{"compound": "NiV₂S₆", "space_group": "C2/m, no. 12", "method": "r2SCAN+rVV10", "wavelength (dip in reflectance) [nm]": 520, "reflectance (dip in reflectance) [%]": 37}
{"compound": "RuZn₇", "space_group": "Fm3̄m, no. 225", "method": "r2SCAN", "wavelength (dip in reflectance) [nm]": 730, "reflectance (dip in reflectance) [%]": 50}
{"compound": "Ca₄Ag₃Au", "space_group": "P4/mmm, no. 123", "method": "r2SCAN", "wavelength (dip in reflectance) [nm]": 710, "reflectance (dip in reflectance) [%]": 62}
{"compound": "La2CuGaAl6", "space_group": "P4mm", "method": "r2SCAN", "wavelength (dip in reflectance) [nm]": 470, "reflectance (dip in reflectance) [%]": 55}